Simulation summary

Calculations on trigonal Mo7N8Ti (P3m1) with PBEsol yield a density of electronic states g(E) within roughly 0.4 eV on either side of the Fermi level of 0.449 states/eV per atom. With LDA, we obtain for Cd replacing In (next to 1 P and 3 Sb) in rhombohedral ordered InP0.5Sb0.5 (R3m) (12.5% Cd) a density of electronic states g(E) within roughly 0.4 eV on either side of the Fermi level of 0.182 states/eV per atom. With AM05, we obtain for monoclinic N8Sc7Y (C2/m) a density of electronic states g(E) within roughly 0.4 eV on either side of the Fermi level of 0.042 states/eV per atom. With r2SCAN, we obtain for a neutral Rh-on-Al antisite (next to 2 Ir and 6 Rh) in IrRh2Al3 (Cmmm) (24-atom cell) a density of electronic states g(E) within roughly 0.4 eV on either side of the Fermi level of 0.337 states/eV per atom. With LDA, we obtain for Mg substituting for Ag in NaAgSc2Te2Se2 (P4/mmm) (1 in 4) a density of electronic states g(E) within roughly 0.4 eV on either side of the Fermi level of 0.272 states/eV per atom. Calculations on hexagonal Hf3N8Nb4Zr (P-6m2) with r2SCAN yield a density of electronic states g(E) within roughly 0.4 eV on either side of the Fermi level of 0.354 states/eV per atom and a HfNbN2–ZrNbN2 mixing energy (P-6m2 endmembers as reference) of 0.180 meV atom⁻¹. Calculations on a neutral Te vacancy (site 1 of 2) in In2GaTe3 (Immm) (30-atom cell) with r2SCAN yield a density of electronic states g(E) within roughly 0.4 eV on either side of the Fermi level of 0.412 states/eV per atom. With PBEsol, we obtain for Sb substituting for Ta (site 2 of 3) in TaVN2 (P-6) (11.1% Sb) a density of electronic states g(E) within roughly 0.4 eV on either side of the Fermi level of 0.260 states/eV per atom. Calculations on AlB2P2As (Cm) (under +3% of biaxial strain in the (10-10) plane (on the ordered crystal's own axes)) with PBEsol yield a density of electronic states g(E) within roughly 0.4 eV on either side of the Fermi level of 0.268 states/eV per atom. With PBE+rVV10L, we obtain for triclinic C7Ta5Zr2 (P-1) a density of electronic states g(E) within roughly 0.4 eV on either side of the Fermi level of 0.290 states/eV per atom. Calculations on the neutral Pt vacancy in cubic Pt2Th (Fd-3m) (24-atom cell) with PBEsol yield a density of electronic states g(E) within roughly 0.4 eV on either side of the Fermi level of 0.800 states/eV per atom. With r2SCAN, we obtain for Y replacing La (6-fold site) in monoclinic Ag4La3Sn4 (C2/m) (1 in 9) a density of electronic states g(E) within roughly 0.4 eV on either side of the Fermi level of 0.254 states/eV per atom.